First-principles data

InAl2Sb3 (space group Amm2) / r2SCAN+rVV10 / V/N: 32.0 A^3/atom
ScMg2AlB8 (space group P6/mmm) / DFT-r2SCAN / shear modulus G: 137 GPa / Young modulus: 325 GPa
tetragonal Bi1 Te1 Y1 (space group No. 129), spin-orbit: if heavy / the Boltzmann equation for a metal (r2SCAN, scaled by Ziman's formula, with PBEsol's spin-orbit correction) / ρ_ph(77 K) from Ziman's formula (r2SCAN, with any SOC correction): 9.12 μΩ cm
CuBSe2 (space group P-4m2), (110) surface / DFT-r2SCAN / surface energy: 0.21 J/m2
orthorhombic BeSiN2, temperature: 300, bands: hse06, carriers: holes, doping: 19 / derived from HSE06 and from r2SCAN's bands fitted to HSE06's (with spin-orbit coupling) / theoretical energy gap including spin-orbit interaction: 6.50 eV
trigonal Lu2 S4 Zn1 (space group No. 164) / r2SCAN+rVV10 / V/N: 22.2 A^3/atom
monoclinic In1 Rb1 Sb4 (space group No. 5) / r2SCAN+rVV10 / formation energy per atom: -0.26 eV/atom
rhombohedral B1 C1 Mg2 (space group No. 160) / DFT-PBEsol / electrical resistivity due to phonon scattering at 300 K along the least resistive direction: 7.29 μΩ cm / resistivity anisotropy ρ_max/ρ_min: 1.39 / phonon contribution to the electrical resistivity at 77 K (Ziman formula): 0.58 μΩ cm / phonon-limited (1/ρ)(dρ/dT) at T = 300 K: 0.479 % per K / Drude scattering time τ at 300 K: 10.3 fs / plasma frequency (PBEsol): 7.67 eV
tetragonal C4 Ge1 Si3 (space group No. 115), carriers: electrons / PBEsol, with the gap widened to HSE06's / electronic dielectric constant with a scissor shift to the HSE06 band gap: 6.6 / static relative permittivity ε_r with the bandgap opened to match HSE06: 9.9
orthorhombic As1 Hf1 Ir1 (112) (space group No. 62) / r2SCAN+rVV10 / vacuum work function: 4.35 eV
monoclinic Fe1 Na2 O4 Rh1 (space group No. 10) / r2SCAN+U / net spin moment: 0.00 μ_B/atom
CuBi (space group Pmma) / r2SCAN+rVV10 / intraband plasma frequency for a-axis polarisation: 6.12 eV / plasma frequency along the b axis: 5.36 eV / plasma frequency for light polarized along c: 2.10 eV / largest principal plasma frequency: 6.12 eV
BiAl2Sn3P2Se4S8I (space group P1) / r2SCAN+rVV10 / formation energy per atom: -0.54 eV/atom
trigonal Ba1 O6 Te1 Zr1 (space group No. 149) / PBE0 / formation energy per atom: -2.42 eV/atom
Zn9Ga4Te11 (space group Pm), (100) surface / DFT-r2SCAN / surface energy: 0.33 J/m2
rhombohedral Cu1 O2 V1 (space group No. 166), temperature: 300 / Boltzmann equation in PET-OMat, on a structure that the potential relaxed and DFT didn't / relative weight of the Wigner coherence term in κ_lat at 300 K (BTE with an ML interatomic potential): 1.06 % / τ_4ph⁻¹/τ_tot⁻¹ for heat-carrying phonons at T = 300 K (machine-learned potential, Boltzmann equation): 18.5 % / phonon mean free path at 50% cumulative lattice thermal conductivity at 300 K (BTE, machine-learning potential): 19.4 nm / κ_L along a at 300 K (MLIP, BTE): 14.07 W m-1 K-1 / b-axis lattice thermal conductivity at 300 K (machine-learned interatomic potential, phonon BTE): 14.07 W m-1 K-1 / κ_L along c at 300 K (MLIP-BTE): 24.70 W m-1 K-1
AcSb (space group Fm-3m) / r2SCAN+rVV10 (remark: without spin-orbit coupling) / theoretical band gap: 0.00 eV
tetragonal Os1 Ta3 (001) (space group No. 123) / DFT-r2SCAN / vacuum work function: 3.47 eV
SrPtSb2 (space group Cmcm) / DFT-r2SCAN / electrical resistivity due to phonon scattering at 300 K along the least resistive direction: 22.47 μΩ cm
TlCu3In6SiTe13 (space group R3), (3-1-21) surface / r2SCAN+rVV10 (remark: perhaps lowered by a distortion) / surface energy: 0.49 J/m2
Zn3GaAl4 (space group R-3m) / DFT-PBEsol / net spin moment: 0.00 μ_B/atom
tetragonal Ga2 Pb13 Y5 (space group No. 123), element: Y / a learned potential, harmonic, on a structure that the potential relaxed and DFT didn't / MLIP-predicted lowest ω_opt(Γ) (< 0 if imaginary): 17 cm-1 / ω_max(Γ) (MLIP, no LO-TO splitting): 162 cm-1 / phonon ω_min over cell-doubling q (ML potential, < 0 if imaginary): 9 cm-1 / frequency of the most unstable phonon mode with a machine-learned interatomic potential (negative, or 0 if all modes are stable): 0 cm-1 / maximum phonon frequency (machine-learning potential): 162 cm-1 / MLIP-predicted mean phonon wavenumber: 76 cm-1
BeGeS2Cl2 (space group I-42d) / DFT-r2SCAN / bulk modulus K: 11 GPa
Cs2GaSb2 (space group Pnma) / r2SCAN+rVV10 / net spin moment: 0.00 μ_B/atom
rhombohedral Al1 Ga2 Mn1 Ni4 (space group No. 166) / DFT-r2SCAN / largest atomic magnetic moment: 3.68 μB / magnetisation μ_0M: 0.55 T / spin polarization ratio at the Fermi energy (absolute value): 29 % / lowest energy among non-FM spin configurations, referenced to FM: 10 meV per magnetic atom
tetragonal F1 Mo1 O2 (space group No. 123) / r2SCAN+rVV10 / V/N: 14.3 A^3/atom
tetragonal Ag1 Au2 Pd1 (space group No. 123) / DFT-r2SCAN / formation energy per atom: -0.12 eV/atom
NaLiV2Mo2O12 (space group P-1) / DD-r2SCANH with spin-orbit coupling / minimum direct energy gap less the fundamental gap with the dielectric-dependent hybrid DD-r²SCANH: 0.00 eV
tetragonal As2 Ba1 Ge2 (space group No. 105) / DFT-HSE06 / theoretical band gap: 0.70 eV
monoclinic Hf5 N4 Zr1 (space group No. 12) / DFT-r2SCAN / density: 12.33 g/cc / formation energy ΔE_cp relative to the most competing phases: 76 meV/atom / cohesive energy: 7.20 eV/atom / total density of states (TDOS) at E_F: 0.42 per eV per atom
LuHf7NiRh4Ir3Bi8 (space group R3m) / r2SCAN with the gap of HSE06, with independent particles / 365 nm k value of the film: 2.32 / Re(ñ) of the film at 365 nm: 4.00
Ca4GeSe5 (space group I4) / r2SCAN+rVV10 / bulk modulus K: 51 GPa